Computed values

[AK13] cubic perovskite RbMgCl3, ε_biax = +1% in the (110) plane: calculated smallest direct gap = 6.986 eV
[HSE06] PbBe2ZnSe4 (Pm): calculated smallest direct gap = 1.856 eV
[optB88-vdW] SnGeSeTe (P21/m): calculated smallest direct gap = 0.544 eV
[HISS] Cu2CdSnSeTe3 (Cm, no. 8), -3% uniaxial deformation along [010] (remark: doubtful): calculated smallest direct gap = 1.072 eV
[HSE06] CdZnGeSe4 (I-4), +1.2% uniaxial strain along [100]: calculated smallest direct gap = 1.822 eV
[HSE06] CaZrGeO5 (C2/c, no. 15), ε_biax = +0.8% in the (001) plane: calculated smallest direct gap = 5.621 eV
[HSE06] Li2InGaSe4 (I-4), +3% uniaxial strain along [001]: calculated smallest direct gap = 2.830 eV
[r²SCAN] BaSrMgAs2 (Cmc2_1, no. 36), at p = 1.5 GPa: calculated smallest direct gap = 1.429 eV